Calculated properties

| Formula | Space group | Case | Theory | Remark | Result | experimental value |
|---|---|---|---|---|---|---|
| caesium chloride | Pm-3m | -3% (110) biaxial strain | PET-OMAD-S (machine-learned potential) | - | lowest optical phonon at the zone centre (negative if imaginary) 84.81 cm⁻¹ | - |
| GeSi<sub>3</sub>Sn<sub>2</sub> | Cm | - | MACE-MPA-0 (machine-learned potential) | - | lowest optical phonon at the zone centre (negative if imaginary) 50.04 cm⁻¹ | - |
| MgS<sub>2</sub>SeZn<sub>2</sub> | Imm2 | - | DFT (PBEsol) | - | lowest optical phonon at the zone centre (negative if imaginary) 72.92 cm⁻¹; mean electronic relative permittivity 5.662; long-wavelength refractive index (mean over directions) 2.380 | - |
| ordered Si<sub>0.5</sub>Sn<sub>0.5</sub> | Fmmm | - | DFT (PBE) | - | lowest optical phonon at the zone centre (negative if imaginary) 51.24 cm⁻¹ | - |
| hexagonal graphite (carbon) | - | +0.5% (0001) biaxial strain | GFN1-xTB (tight binding) | - | lowest optical phonon at the zone centre (negative if imaginary) 22.08 cm⁻¹ | - |
| Cr3Si-type Nb<sub>3</sub>Sb | - | -3.6% (001) biaxial strain | r2SCAN meta-GGA | - | lowest optical phonon at the zone centre (negative if imaginary) 110.8 cm⁻¹ | - |
| ordered Bi<sub>2</sub>Se<sub>0.75</sub>Te<sub>0.25</sub> | P3m1 | - | GFN1-xTB (tight binding) | doubtful: it relaxed to a cell whose proportions differ from the given one's by over 8% | lowest optical phonon at the zone centre (negative if imaginary) 27.23 cm⁻¹ | - |
| 3R-moly disulfide | R3m | uniaxial strain ∥ [11-20]: +3.6%, transverse dimensions constant | PET-OMat-S+D3(BJ) (machine-learned potential) | - | lowest optical phonon at the zone centre (negative if imaginary) 276.1 cm⁻¹ | - |
| ordered CdSe<sub>0.2</sub>Te<sub>0.8</sub> | R3m | - | Stillinger-Weber (force field) | - | lowest optical phonon at the zone centre (negative if imaginary) 31.03 cm⁻¹ | - |
| corundum-type Mg4Ta2O9 | P-3c1 | - | DFT (PBEsol) | - | lowest optical phonon at the zone centre (negative if imaginary) 74.59 cm⁻¹; mean electronic relative permittivity 3.837; long-wavelength refractive index (mean over directions) 1.959; birefringence (extraordinary less ordinary index) -0.020 | - |
| AuCuGaLi | F-43m | - | PET-OMat-S (machine-learned potential) | - | lowest optical phonon at the zone centre (negative if imaginary) 101.4 cm⁻¹ | - |
| CuO | P42/mmc | -1.5% biaxial strain in the (001) plane | DFT (PBE) | - | lowest optical phonon at the zone centre (negative if imaginary) 172.6 cm⁻¹ | - |
| CoNi<sub>2</sub>Pt | C2/m | - | PET-OMat-S (machine-learned potential) | - | lowest optical phonon at the zone centre (negative if imaginary) 120.0 cm⁻¹ | - |
| hexagonal lanthanum trichloride | P6<sub>3</sub>/m | - | DFT (PBE) | - | lowest optical phonon at the zone centre (negative if imaginary) 76.45 cm⁻¹; mean electronic relative permittivity 3.738; long-wavelength refractive index (mean over directions) 1.933; birefringence (extraordinary less ordinary index) 0.093 | electronic permittivity 3.71 (hexagonal, single crystal, in the basal plane, IR reststrahlen reflection fit), refractive index 1.9 (at 335 nm, at emission peak wavelength) |
| C<sub>5</sub>Si<sub>4</sub>Ti | R3m | - | DFT-LDA | - | lowest optical phonon at the zone centre (negative if imaginary) 93.21 cm⁻¹ | - |
| hexagonal tungsten monocarbide | P-6m2 | - | DFT (PBE) | - | lowest optical phonon at the zone centre (negative if imaginary) 565.4 cm⁻¹ | - |